Hf₂CSb (R3̄m) by PET-OMat-S (machine-learned potential) (remark: without LO-TO splitting) -> highest Γ-point phonon frequency 571 1/cm
rock-salt TiN by DFT-PBEsol (remark: without LO-TO splitting) -> highest Γ-point phonon frequency 535 1/cm
Lu₂S₂BrI (Pmm2) by HSE06+D3 (remark: without LO-TO splitting) -> highest Γ-point phonon frequency 326 1/cm
SrPtTe (I4₁md), fixed BaPtTe cell by DFT-r2SCAN (remark: without LO-TO splitting) -> highest Γ-point phonon frequency 154 1/cm
C15 TiCo₂ (Fd3̄m), applied [001]–[110] shear of +5.4% by SG4 (remark: without LO-TO splitting) -> highest Γ-point phonon frequency 401 1/cm
ScAgAlSn (Pmmm), fixed ScAgGaSn cell by DFT-r2SCAN (remark: without LO-TO splitting) -> highest Γ-point phonon frequency 275 1/cm
IrPtCu2Al4 (Cmm2) by DFT-PBEsol (remark: without LO-TO splitting) -> highest Γ-point phonon frequency 452 1/cm
BaAuMg2Si (I4mm) by DFT-PBEsol (remark: without LO-TO splitting) -> highest Γ-point phonon frequency 284 1/cm
fergusonite LuNbO4 (C2/c), -1% biaxial strain in the (001) plane by DFT-PBEsol (remark: without LO-TO splitting) -> highest Γ-point phonon frequency 808 1/cm
Ca₃BeN₂O (P4/mmm), fixed Sr₃BeN₂O cell by DFT-PBEsol (remark: without LO-TO splitting) -> highest Γ-point phonon frequency 1067 1/cm
open-framework Si (Si24) (Cmcm), +1.6% axial strain along [010] at fixed cross-section by GFN1-xTB (tight binding) (remark: without LO-TO splitting) -> highest Γ-point phonon frequency 456 1/cm [experiment: unstrained Si (diamond, Fd-3m): highest zone-centre phonon = 520.2 cm⁻¹ (single crystal, 298 K, Raman scattering)]
chalcopyrite BeGeN₂ by DFT (LDA) (remark: without LO-TO splitting) -> highest Γ-point phonon frequency 781 1/cm
La3In2 (I4/mmm) by DFT-HSE06 (remark: without LO-TO splitting) -> highest Γ-point phonon frequency 106 1/cm
Pd₂B (Pnnm) by PET-MAD-S 1.6 (machine-learned potential) (remark: without LO-TO splitting) -> highest Γ-point phonon frequency 568 1/cm
Au₂Ge₂BiSb (Pm), uniaxial [001] strain of +1% by DFT-PBEsol (remark: without LO-TO splitting) -> highest Γ-point phonon frequency 158 1/cm
AlGa₃P₂Sb₂ (C2), (100) plane strained biaxially by -3%, remaining dimensions unchanged by DFT-r2SCAN (remark: without LO-TO splitting) -> highest Γ-point phonon frequency 461 1/cm